Q: What does r2SCAN+rVV10 give for In2Sr3P4 (space group #58)?
A: The me* along c is 0.15 m_e, the me*[100] is 0.23 m_e and the me* along b is 0.36 m_e.